Calculated properties

Calculations on the TiN/o-Hf0.5Zr0.5O2/TiN stack in short circuit ((001)-oriented Pca2_1 film, Ti-terminated (111) electrodes) (8 cation planes thick, ordered alloy, at -2% biaxial strain, rock-salt TiN strained to fit the film, abrupt single-domain model, polarization counted from cubic fluorite, at the interface that the polarization points toward) with r²SCAN+rVV10 (remark: not checked against measurements; the film reconstructed here) yield a surface density of contacts between the film's Hf and the electrode's Ti of 14.5 per nm², a minimum distance between Hf in the film and Ti in the electrode of 2.90 Å and a mean interfacial bond length between film Hf and electrode Ti of 3.33 Å.